First-principles data

* Ga2AlInS6 in R3, rhombohedral: revPBE+D3(BJ) excess enthalpy over a mechanical mixture of R-3 GaAlS3 and R-3 GaInS3 14.44 meV per atom